Calculated properties

| formula | system | method | remark | result |
|---|---|---|---|---|
| HCO adsorbed on (111)-oriented rhodium after prior adsorption of 1.9 C₅H₅ groups per nm² | slab cell with a surface area of 1.57 nm² | rev-vdW-DF2 | this method missed its lab check on clean surfaces | energy of formation from CH₄(g), H₂O(g) and H₂(g) 1.15 eV |
| CH2OH adsorbed on Mo(321) precovered with 3.6 N(CH3)2 per nm² | 1.11 nm² cell | r²SCAN+rVV10//rev-vdW-DF2 | the same calculation in rev-vdW-DF2 missed its lab check on clean surfaces | energy of formation from CH₄(g), H₂O(g) and H₂(g) 1.37 eV; adsorption energy difference from the bare surface (positive if weaker) 1.13 eV |
| SiCl₃/NbSi₂(101̄2) (Si-terminated, Si precoverage 3.9 nm⁻²) | slab cell with a surface area of 1.53 nm² | r²SCAN+rVV10//rev-vdW-DF2 | the same calculation in rev-vdW-DF2 missed its lab check on clean surfaces; the surface itself rearranges; the search may have missed a lower arrangement of the layer | energy of formation from HCl(g), SiH₄(g) and H₂(g) -3.59 eV; adsorption energy difference from the bare surface (positive if weaker) -0.29 eV |
| adsorbed Co(CH₂CHCH₂)(CO)₂ on Co/Si-terminated CoSi₂(110) | - | r²SCAN+rVV10//rev-vdW-DF2 | the same calculation in rev-vdW-DF2 missed its lab check | energy of formation from Co(s), CH₄(g), H₂O(g) and H₂(g) 5.60 eV |
| a-In-Zn-O (In:Zn = 5:1) containing an O_i defect | at a site where it rests at charge 0 as a peroxide ion, with O bonded to In at 2.31 Å, In at 2.36 Å, In at 2.42 Å, and O bonded to Zn at 2.06 Å, In at 2.20 Å, In at 2.39 Å, Fermi level at the conduction band minimum, against ½O2 | r2SCAN meta-GGA | a learned potential made the glass; not checked against measurements, and a related check on crystals missed; one site in one model | formation energy at charge -2 -0.04 eV |
| SiHI₂/C54-TiSi₂(111) (Si termination, CH₃CH(CH₃)O precoverage 4.4 nm⁻²) | slab cell with a surface area of 1.36 nm² | rev-vdW-DF2 | this method missed its lab check on clean surfaces; the surface itself rearranges; the layer rearranges into a higher form than its reference, and a lower one may exist; the layer has a lower arrangement that the search missed; the search may have missed a lower arrangement of the layer | energy of formation from HI(g), SiH₄(g) and H₂(g) -0.63 eV; adsorption energy difference from the bare surface (positive if weaker) 1.85 eV |
| HfO₂/GaAs(110) interface with a nearby oxygen vacancy | 4.2 Å into the amorphous HfO2 from interface 1, the upper (110) face of GaAs against HfO2, at a site bonded to 4 Hf, Fermi level at the VBM of GaAs, against O2 molecules | r2SCAN meta-GGA | one site in one model; not converged with the cell's size; not checked against measurements | formation energy of the defect with charge q = +1 6.54 eV |
| an O vacancy near the interface of Al2O3 on Ga-terminated GaAs(001) | 1.3 Å into the amorphous Al2O3 from interface 2, the lower cation-terminated (001) face of GaAs against Al2O3, at a site bonded to 2 Al + 1 Ga, Fermi level at the VBM of GaAs, against O2 molecules | HISS | one site in one model; not checked against measurements | formation energy of the defect with charge q = +1 3.73 eV; formation energy of the defect with charge q = 0 4.76 eV |
| near-interface O vacancy in SiO₂/Si(111) | 5.3 Å deep in amorphous SiO₂ measured from interface 1, site bonded to 2 Si atoms, Fermi level at the VBM of Si, O₂ molecules as reservoir | r2SCAN meta-GGA | one site in one model; not checked against measurements | formation energy of the defect with charge q = 0 5.78 eV |
| cyclo[CCHCHCHCH] adsorbed on Mo/N-terminated β-Mo2N(001) | - | r²SCAN+rVV10//rev-vdW-DF2 | the same calculation in rev-vdW-DF2 missed its lab check | formation energy relative to CH₄(g) and H₂(g) 4.75 eV |
| AlH(iPr-amd) adsorbed on Al/Cu-terminated η2-CuAl(001) (axes b < c < a) | iPr-amd: N,N'-diisopropylacetamidinate | optB88-vdW//rev-vdW-DF2 | the same calculation in rev-vdW-DF2 missed its lab check | energy of formation from Al(s), CH₄(g), NH₃(g) and H₂(g) 3.75 eV |
| Al(CH₃)₂ on Al-terminated Al₃Ti(110) with 8.6 preadsorbed CH₃ per nm² | slab cell with a surface area of 1.4 nm² | optB88-vdW//rev-vdW-DF2 | the same calculation in rev-vdW-DF2 missed its lab check on clean surfaces; the layer rearranges into a lower form than its reference; an adsorbed state may be short-lived; the layer is metastable | formation energy w.r.t. Al(s) + CH₄(g) + H₂(g) 3.20 eV; adsorption energy difference from the bare surface (positive if weaker) 2.86 eV |